First-principles data

Formula, Space group, Method, Absorption cross section per unit volume of a small sphere in water from 400 to 700 nm [μm²/μm³], Absorption cross section per unit volume of a small sphere in water from 700 to 1350 nm [μm²/μm³]
tetragonal PdZrHf, "P4/mmm, no. 123", r2SCAN, 13, 4.5